Computed values

1. hexagonal close-packed lutecium(0001) surface, d_slab = 16.4 Å: WC mean density of states in a window of roughly ±0.2 eV centred on EF 2.150 states/eV per atom
2. tetragonal TaGa2Al(100) surface in I-4m2, d_slab = 5.7 Å: DFT-PBE mean density of states in a window of roughly ±0.2 eV centred on EF 0.710 states/eV per atom
3. rhombohedral molybdenum diboride: PBE+rVV10L mean density of states in a window of roughly ±0.2 eV centred on EF 0.318 states/eV per atom
4. 1T-titanium(IV) selenide: SCAN mean density of states in a window of roughly ±0.2 eV centred on EF 0.225 states/eV per atom, average electron speed at the Fermi level 3.228 10⁵ m/s